Computed values

Crystal	Symmetry	Theory	Energy above hull [meV/atom]	Cohesive energy [eV/atom]	Density [g/cm³]	Formation energy with spin-orbit coupling [eV/atom]
Sr2SnSe4	P2_1/c, No. 14	r2SCAN+rVV10	37	4.11	4.92	-1.515